Calculated properties

PH3 on Si(100)-(2×1) where every dimer carries one OH on one atom and one H on the other, the OH always on the same side of the row (undissociated, 0.85 molecules/nm²) was studied in r2SCAN+rVV10, where its minimum nonbonded P(ads)···H(surf) distance equals 2.30 Å and its maximum change in P–H bond length upon adsorption equals -0.008 Å.